{"compound": "BiTaBr8", "space_group": "P2/m", "method": "PET-OMat-S+D3(BJ) (machine-learned potential)", "B_0 [GPa]": 14}
{"compound": "β-tin Si", "space_group": "I41/amd", "expt.": "Si (diamond, Fd-3m): bulk modulus 97.88 GPa", "method": "DFT-PBE", "B_0 [GPa]": 108}
{"compound": "Sr2PbO4", "space_group": "I4/mmm", "system": "at 4 GPa", "method": "PET-OMat-S (machine-learned potential)", "B_0 [GPa]": 112}
{"compound": "ordered Hg0.5Zn0.5S", "space_group": "P3m1", "method": "Stillinger-Weber (force field)", "B_0 [GPa]": 87}
{"compound": "wurtzite GaP", "space_group": "P63mc", "expt.": "GaP (F-43m): bulk modulus 88 GPa (293 K)", "method": "r²SCAN+D3(BJ)", "B_0 [GPa]": 93}
{"compound": "Y3NbO7", "space_group": "Cmmm", "method": "SevenNet-0 (machine-learned potential)", "B_0 [GPa]": 150}
{"compound": "AuCu3OS", "space_group": "R3m", "system": "lattice parameters set to AgCu3OS values", "method": "DFT-PBE", "B_0 [GPa]": 56}
{"compound": "Ga4P2AsSb", "space_group": "P-42m", "method": "DFT-PBE", "B_0 [GPa]": 63}
{"compound": "In3Na5O4", "space_group": "C2/m", "method": "SevenNet-0 (machine-learned potential)", "B_0 [GPa]": 40}
{"compound": "Co2PtPd", "space_group": "Pmmm", "method": "MACE-MPA-0 (machine-learned potential)", "B_0 [GPa]": 198}
{"compound": "Au2CuGe3", "space_group": "P-3m1", "method": "SevenNet-l3i5 (machine-learned potential)", "B_0 [GPa]": 84}
{"compound": "Pd2NCl", "space_group": "P-4m2", "method": "DFT (LDA)", "B_0 [GPa]": 136}
{"compound": "ScNbGe4", "space_group": "F222", "method": "PET-OMAD-S (machine-learned potential)", "B_0 [GPa]": 114}
{"compound": "Pt3P2Se2", "space_group": "I213", "method": "MACE-MPA-0 (machine-learned potential)", "B_0 [GPa]": 73}
{"compound": "NbTa5", "space_group": "Cmmm", "method": "PET-OMAD-S (machine-learned potential)", "B_0 [GPa]": 171}
{"compound": "ordered Ga0.5Al0.5Sb", "space_group": "P-4m2", "method": "DFT-PBEsol", "B_0 [GPa]": 53}
{"compound": "Ba2F3Cl", "space_group": "R3m", "method": "DFT-PBEsol", "B_0 [GPa]": 37}
{"compound": "YSc3AlN5", "space_group": "R3m", "method": "DFT-PBE", "B_0 [GPa]": 193}
{"compound": "PbSnO3", "space_group": "Pm-3m", "system": "lattice parameters set to PbTiO3 values", "method": "MACE-MPA-0 (machine-learned potential)", "B_0 [GPa]": 246}
{"compound": "Hf4GaN3", "space_group": "P63/mmc", "method": "PET-OMat-S (machine-learned potential)", "B_0 [GPa]": 190}
{"compound": "Ge3SSe2", "space_group": "P-3m1", "method": "PET-MAD-S 1.6 (machine-learned potential)", "B_0 [GPa]": 57}
{"compound": "wurtzite BSb", "method": "PET-OMat-S (machine-learned potential)", "B_0 [GPa]": 99}
{"compound": "Ti2TaWN4", "space_group": "P3m1", "method": "MACE-MPA-0 (machine-learned potential)", "B_0 [GPa]": 333}
{"compound": "Mn6Zn2CSe", "space_group": "P4/mmm", "method": "MACE-MPA-0 (machine-learned potential)", "B_0 [GPa]": 96}
{"compound": "LuAl3C3", "space_group": "P63/mmc", "system": "lattice parameters set to ScAl3C3 values", "method": "DFT-PBEsol", "B_0 [GPa]": 202}
{"compound": "Li6S2HI", "space_group": "C2", "method": "MACE-MPA-0 (machine-learned potential)", "B_0 [GPa]": 27}
{"compound": "Sc2GaAl2N5", "space_group": "R3m", "method": "PET-OMAD-S (machine-learned potential)", "B_0 [GPa]": 166}
{"compound": "In2GaP3", "space_group": "P3m1", "method": "DFT-PBE", "B_0 [GPa]": 63}
{"compound": "Li2MgCd", "space_group": "P63/mmc", "method": "PET-MAD-S 1.6 (machine-learned potential)", "B_0 [GPa]": 28}
{"compound": "CdMnTe2", "space_group": "P-4m2", "expt.": "Cd0.5Mn0.5Te (alloy, zincblende, F-43m): bulk modulus 40 GPa (ultrasonic)", "method": "MACE-MPA-0 (machine-learned potential)", "B_0 [GPa]": 38}
{"compound": "r-BN", "space_group": "R3m", "expt.": "bulk modulus 33.4 GPa (rhombohedral, energy-dispersive XRD)", "method": "DFT (LDA)", "B_0 [GPa]": 152}
{"compound": "ordered Ta0.6Nb0.4C", "space_group": "R-3m", "method": "PET-OMat-S (machine-learned potential)", "B_0 [GPa]": 304}